DFT results

| Compound | System | Functional | Remark | Mixing energy relative to 0.875 rock-salt CaO + 0.125 rock-salt BaO [meV per formula unit] |
|---|---|---|---|---|
| rock-salt CaO with 2 Ba for Ca in 16 formula units | one quasi-random cell, stress-free | DFT (PBEsol) | not checked against measurements | 109.7 |